r2SCAN gives an In atom (bonded to 5 O; 2.70 Å from the defect) at interstitial H (charge -1; as a hydroxyl; nearest metals Ga at 2.4 Å, In at 2.6 Å, In at 2.7 Å, Ga at 2.7 Å and Ga at 2.9 Å) in low-density amorphous structure of InGaZnO4 at 5.53 grams per cubic centimetre (remark: such values missed their lab check, which had only other elements; a learned potential made the glass; metals trap two of the electrons, and in HSE06 such forms are almost never as stable as charge +1) a quadrupole coupling C_Q of ¹¹⁵In of 197 MHz and a field-gradient asymmetry η of 0.51.